## bare Rh(111), O atom (in C6H5CoO; bonded to C, and to Rh of the surface) of the adsorbed product of the step CoCp(CO)2 → Co(C5H5)(CO)* + CO*, coverage 1.01 per nm²
r2SCAN ΔSCF on r2SCAN+rVV10 geometries results
remark: its lab check passed, but had no case like this; the product may have lower forms
binding energy Eb of the oxygen 1s level with respect to the Fermi energy after calibration to one experimental line: 530.73 eV

## bare Ir(111), O atom (in ClMoO2; bonded to Mo, and to Ir of the surface; one of 2 alike) of the adsorbed product of the step MoO2Cl2 → MoO2Cl* + Cl*, coverage 0.98 per nm²
RPBE ΔSCF on r2SCAN+rVV10 geometries results
remark: its lab check passed, but had no case like this; the product may have lower forms
binding energy Eb of the oxygen 1s level with respect to the Fermi energy after calibration to one experimental line: 530.12 eV